Computed values

formula, space group, theory, remark, formation energy referenced to the I4mm phases of SrNiSn3 and SrNiIn3 [meV/atom]
In5Ni2SnSr2, C2, HSEsol, doubtful, -15.51